Q: What does MACE-MPA-0+D3(BJ) (machine-learned potential) give for HfSnSi2O8 in Imm2 (remark: doubtful: the cell and its end members may not have kept one structure)?
A: The mixing energy relative to SnSiO₄ and HfSiO₄ in the I41md structure is 9.271 meV atom⁻¹.